When W2O3IBr3 in #8 is calculated with rev-vdW-DF2, the energy of formation is -1.4 eV per atom. We ran DFT-HSE06 on ZrB12 in #225 (remark: doubtful: it includes the strain energy of another functional's geometry) and found that its energy of formation is -0.2 eV per atom. When CoTi2Ge2 in #127 is calculated with DFT-r2SCAN, the energy of formation is -0.5 eV per atom. We ran DFT-PBEsol on IrRh2Ni2Al5 in #123 and found that its energy of formation is -0.9 eV per atom. We ran optB86b-vdW on La2Zn3Ga2 in #12 (remark: doubtful: it includes the strain energy of another functional's geometry) and found that its energy of formation is -0.5 eV per atom. We ran DFT-PBEsol on In6GaN7 in #119 and found that its energy of formation is 0.0 eV per atom. We ran DFT-r2SCAN on wurtzite-derived ZnTiN2 and found that its energy of formation is -1.1 eV per atom. When ZrMoGe in #62 is calculated with DFT-r2SCAN, the energy of formation is -0.7 eV per atom. When CdSn5TeS5 in #8 is calculated with WC (remark: doubtful: it includes the strain energy of another functional's geometry), the energy of formation is -0.4 eV per atom. When Cd2Mg3ZnO6 in #8 is calculated with MACE-MPA-0 (machine-learned potential), the energy of formation is -2.0 eV per atom. We ran MACE-MPA-0+D3(BJ) (machine-learned potential) on a sheet of MgVI4 in P2/m (1 layer) and found that its energy of formation is -1.0 eV per atom. We ran DFT-PBEsol on Rh4Co4Hg4Al3Ga in #215 and found that its energy of formation is -0.1 eV per atom. When FeCu3Sb4Te4 in Pm is calculated with SOGGA (remark: not the ground state), the energy of formation is 0.1 eV per atom. When Ti2Ni2AlBi in #122 is calculated with DFT (LDA) (remark: doubtful: it includes the strain energy of another functional's geometry), the energy of formation is -0.5 eV per atom. We ran DFT-r2SCAN on Lu3InS2O4 in P1 and found that its energy of formation is -2.8 eV per atom. When Sc2SnN in #166 is calculated with DFT-PBEsol, the energy of formation is -1.4 eV per atom.